Simulation summary

We ran HISS on ordered K0.5Na0.5Li2AgI4 (Cm) and found that its reciprocal of the direction-averaged inverse hole effective mass is 1.507 m_0 and its ΔE_mix vs. Aem2 NaLi2AgI4 and Aem2 KLi2AgI4 is 3.226 meV/atom.
When Hf3Mn2Ag (P4/mmm) is calculated with r2SCAN meta-GGA, the electronic DOS in a window of about ±0.2 eV centered on the Fermi energy is 0.648 states/eV per atom.